PbH3BrClF (space group Pnma), at 2 GPa | r²SCAN+D3(BJ) | volume per atom: 17.2 Å^3/atom
CuInSn (space group F-43m) | r²SCAN | calculated band gap: 0.00 eV
In3TeSeS2 (space group P-1), P-1 order with 60% unlike pairs | PBEsol | volume per atom: 24.7 Å^3/atom
ordered Cd₀.₂₅Hg₀.₅Zn₀.₂₅O (space group Cmmm) | LDA | ΔEf: -1.19 eV atom⁻¹
Y₃Sb₂Te (space group P-3m1) | PBEsol | C33: 95.36 GPa | C44: 57.15 GPa | Voigt-Reuss-Hill Poisson ratio ν_VRH: 0.256 | polycrystalline longitudinal sound velocity: 4.336 km/s | speed of sound (shear waves, polycrystal): 2.484 km/s | Debye temperature derived from elastic moduli: 268.9 K
Au₅CrAs (space group P4/mmm) | OFR2 (remark: not the ground state) | volume per atom: 18.1 Å^3/atom
HfV2TiN2 (space group Pm) | PBEsol (remark: doubtful: the cell's symmetry or starting geometry may have kept it from a lower structure) | ΔEf: -1.20 eV atom⁻¹
CaNi2Al (space group P4/mmm) | TM (remark: doubtful: it includes the strain energy of another functional's geometry) | ΔEf: -0.18 eV atom⁻¹